Computed values

rev-vdW-DF2 predicts that the reaction Mo(cyclo[CCHCHCHCH])(CO)2(NO)* → Mo(CO)2(NO)* + cyclo[CCHCHCHCH]* on Mo(110) (remark: the barrier may be far too high, as the path may not begin at the reactant's lowest pose; DFT didn't follow the whole path) has a Mo-C bond length in the transition state (breaking bond) of 2.36 angstrom, an abs(ν_imag) at the TS, rigid slab of 89 cm^-1, a net adsorbate charge at the transition state from Bader analysis of -2.73 e and a ZPE(TS) − ZPE(reactant state) of -0.02 eV.